Simulation summary

Compound	Symmetry	System	Functional	Remark	Result
F occupying the oxygen site in amorphous 3:2:1 In-Ga-Zn oxide	-	at an O site originally bonded to Ga at 1.82 Å, Zn at 1.88 Å, In at 2.14 Å	DFT (r2SCAN)	a learned potential made the glass; not checked against measurements; one site in one model	reaction energy of filling the O vacancy (negative if favourable) (from ½F2, charge 0 when empty and +1 when filled, Fermi level at the conduction band minimum) -4.88 eV; reaction energy of filling the O vacancy (negative if favourable) (from ½F2, charge +2 when empty and +1 when filled, Fermi level at the conduction band minimum) -4.48 eV
asymmetric Σ3 (33-2)//(-1 -1 14) tilt boundary about [1-10] in BCC W	-	-	DFT (r2SCAN)	this method missed its lab check	grain boundary energy 1.680 J/m²; excess volume per area 0.18 Å
the gas-phase dissociative ionization e⁻ + Mo(allyl)(CO) → Mo(allyl) + CO⁺ + 2 e⁻	-	-	r²SCAN-D4//ωB97X-D3(BJ)	not checked against measurements; a ground state's spin is unsure	thermochemical threshold energy at 0 K 15.68 eV
InGaZnO₄ in the amorphous phase	-	In atom (neighbours O at 2.07, 2.09, 2.11, 2.12 and 2.30 Å; nearest metal Zn at 3.02 Å; 5.78 Å from the defect) at an O vacancy holding one H (charge 0; as H on metal; the missing O was bonded to 1 Ga and 2 Zn; nearest metals Zn at 1.9 Å, Ga at 1.9 Å, Zn at 2.2 Å, Ga at 2.8 Å and Zn at 2.9 Å)	DFT (r2SCAN)	not checked against measurements; a learned potential made the glass; the structure isn't a minimum in HSE06; this method's Ga and In couplings were 30 to 70% too small in two measured radicals; the isotropic part lacks core polarization; this form is never the stable one in HSE06	isotropic ¹¹⁵In hyperfine coupling 36.3 MHz; principal ¹¹⁵In hyperfine value (smallest in size) 32.6 MHz; principal ¹¹⁵In hyperfine value (middle in size) 33.4 MHz; principal ¹¹⁵In hyperfine value (largest in size) 43.0 MHz
zinc-blende InP	F-43m	interstitial Si, charge +2, no free-carrier scattering	HSE06 (partly with r²SCAN force constants) + T-matrix and Boltzmann transport	the same calculation in r2SCAN missed its lab check on dopants that give free carriers; the defect's scattering is probably a little low	threshold defect concentration (lowering the lattice thermal conductivity at 300 K by 10%) 3.3e+18 cm⁻³; threshold defect concentration (lowering the lattice thermal conductivity at 300 K by 50%) 5.3e+19 cm⁻³
aqueous cleavage of the Si-O bond of Si(CH3)2-O in the ring Si(CH3)2O(SiH2O)2 (a cluster model of a low-k organosilicate) by F⁻	-	3 further explicit waters, etchant at 1 mol/L, associative path	PBE0-D3(BJ)/SMD//B3LYP-D4	this method missed its lab check	Gibbs energy barrier at 25 °C (largest rise from the reactants or any minimum reached first) 71.1 kJ/mol; log10 of the Eyring rate per bond in s⁻¹ (25 °C, 1 mol/L of etchant) 0.3
monoclinic ZrO₂(-111) hydroxylated to 4.5 bridged OH groups/nm²	-	surface O atom (bonded to 2 H and Zr; donating an H bond to O; 0.5 Å above the adsorbate-free surface's top heavy atom) beside reacted EtCOOH (split into C3H5O2 (on Zr) and H (on O)), coverage 0.75 per nm²	r²SCAN+rVV10	other products may be lower	shortest bond length O-H 0.97 Å; longest bond length O-H 1.02 Å; bond length O-Zr 2.28 Å; hydrogen-bond length from H to its acceptor (donated to O) 1.58 Å
a-In–Ga–Zn–O with cation ratio In:Ga:Zn = 1:2:1	-	O atom (bonded to 1 Ga and 3 Zn; 3.90 Å from the defect) at an O vacancy (charge +2; the missing O was bonded to 1 In and 2 Ga; nearest metals In at 1.8 Å, Ga at 2.1 Å, Ga at 2.9 Å, Zn at 3.2 Å and Ga at 3.3 Å)	DFT (r2SCAN)	not checked against measurements; a learned potential made the glass; without the cell's charged background, about 0.2 eV higher per unit of positive charge; with the core hole its sign may differ	initial-state O 1s binding-energy shift (relative to its element's mean in the defect-free film) 0.24 eV; initial-state O 1s binding-energy shift (relative to the same atom without the defect) 0.08 eV
an isolated pair of neutral In and Hf atoms	-	lowest electronic state found, relative to the separate atoms	scalar-relativistic MP2	not checked against measurements; lacks spin-orbit coupling, which matters here; less sure, as one determinant describes the pair poorly	interaction energy (1.8 Å apart) 10.03 eV; interaction energy (2.2 Å apart) 0.836 eV
Ti substituting for one Rh atom at a depth of 3.7 Å in Rh(100)	-	-	rev-vdW-DF2	this method missed its lab check on pure metals	substitution energy (Ti taken from solid Ti, Rh returned to solid Rh) -2.22 eV
the gas-phase reaction CH3NCHC(CH2)OH → CH2NCHC(CH2)OH + H	-	-	rev-vdW-DF2//PBE0-D3(BJ)	not checked against measurements	reaction enthalpy at 298 K 339.0 kJ/mol
the gas-phase reaction Hf(NMe2)3(acac) → Hf(NMe2)3 + acac	-	acac: acetylacetonato	PBE0-D3(BJ)	-	shortest Hf-O distance to the leaving ligand in the reactant 2.152 Å; longest Hf-O distance to the leaving ligand in the reactant 2.160 Å; total Wiberg-Mayer bond order to the leaving ligand 0.93; Bader charge on the leaving ligand in the reactant -0.73 e; electronic dissociation energy to unrelaxed fragments 622 kJ/mol